Calculated properties

As measured, HgO (red, Pnma) has a formation enthalpy of -90.71 kJ/mol (298 K). With revPBE+D3(BJ), we obtain for rock-salt HgO a formation energy of -0.16 eV per atom.

Calculations on Fe3Co3Pd2Ni4 [Cm] with SevenNet-l3i5 (machine-learned potential) yield a formation energy of 0.11 eV per atom.